Task: estimate the r2SCAN+D3(BJ) result for vanadium at the Ti position in Ti$_{2}$PS$_{2}$ (R$\bar{3}$m, no. 166) (1 out of 14).
Answer: substitution energy 1.28 eV

Task: estimate the HSE06 result for S at the C position in Ta$_{2}$CN (P$\bar{6}$m2, no. 187) (1 out of 8).
Answer: substitution energy -1.31 eV

Task: estimate the HSE06+D3(BJ) result for Sb at the Te position (next to 3 Al) in Ga$_{3}$AlTeSe$_{3}$ (P3m1, no. 156) (1 out of 6) (remark: doubtful: it includes the strain energy of another functional's geometry).
Answer: substitution energy 1.76 eV

Task: estimate the PET-MAD-S 1.6 (machine-learned potential) result for Al at the Ge position in MgYGe (I4/mmm, no. 139) (1 out of 10).
Answer: substitution energy 1.43 eV

Task: estimate the r²SCAN result for Mn at the Cu position (next to 2 Al, 6 Cu, 2 Ni and 2 Pt) in Pt$_{2}$Ni$_{2}$Cu$_{5}$Al (C2, no. 5) (1 out of 15).
Answer: substitution energy -0.38 eV

Q: What does r²SCAN give for Cd at the Ag position (next to 6 Ag and 6 Co) in Co$_{5}$Ag$_{3}$ (P1, no. 1) (1 out of 12) (remark: doubtful: it includes the strain energy of another functional's geometry)?
A: The substitution energy is -0.19 eV.

Q: What does rMS-RPBEl give for I at the Te position (site 1 of 2) in Y$_{4}$SnPTe$_{2}$ (P2/m, no. 10) (1 out of 8)?
A: The substitution energy is 1.00 eV.

Task: estimate the HSE06 result for Ga substituting for Zn in La2FeZnC (P4/mmm) (1 in 6) (remark: doubtful: it includes the strain energy of another functional's geometry).
Answer: substitution energy -5.98 eV

Q: What does PET-OMat-S (machine-learned potential) give for Si at the Ge position in HfPtGe (Pnma, no. 62) (1 out of 8)?
A: The substitution energy is -0.64 eV.

Task: estimate the HSE06 result for S at the Se position (site 1 of 2) in YCu$_{2}$BiO$_{2}$Se$_{2}$ (P4mm, no. 99) (1 out of 8).
Answer: substitution energy -0.08 eV

Q: What does SevenNet-l3i5 (machine-learned potential) give for Au at the Pt position (11-fold site) in Pt$_{2}$Si (P31m, no. 157) (1 out of 18)?
A: The substitution energy is 0.65 eV.

Task: estimate the PET-OMat-S (machine-learned potential) result for Hf at the Zr position (9-fold site) in Zr$_{2}$Ni$_{2}$Si$_{3}$ (P2$_{1}$/m, no. 11) (1 out of 8).
Answer: substitution energy 0.38 eV

Task: estimate the r²SCAN result for Al substituting for Zn (next to 1 Se and 3 Te) in HgZn3SeTe3 (Amm2) (1 in 12).
Answer: substitution energy 0.80 eV

Q: What does PBEsol give for In at the Si position in HfWSi (Pnma, no. 62) (1 out of 8)?
A: The substitution energy is 2.70 eV.

Task: estimate the r²SCAN result for Pt at the Pd position in Fe$_{2}$RhPd (P4/mmm, no. 123) (1 out of 8) (remark: doubtful: it includes the strain energy of another functional's geometry).
Answer: substitution energy -0.54 eV

Task: estimate the r2SCAN+D3(BJ) result for Na at the Sr position in SrY$_{2}$O$_{4}$ (Cmcm, no. 63) (1 out of 4) (remark: doubtful: it includes the strain energy of another functional's geometry).
Answer: substitution energy 4.96 eV